Task: estimate the r²SCAN+rVV10 result for the Ni4CaGe6(001) surface (space group I-42m) (4.4 Å film).
Answer: E_surf 1.26 J m⁻²